| Compound | Symmetry | Theory | max. atomic moment [μB] | Saturation magnetic polarisation J$_s$ [T] | Fermi-level spin polarization magnitude [%] | Energetic preference for ferromagnetism over the lowest-lying alternative ordering [meV per magnetic atom] |
|---|---|---|---|---|---|---|
| Sc3CrC4 | Immm | r2SCAN+rVV10 | 2.24 | 0.00 | 0.00 | -267 |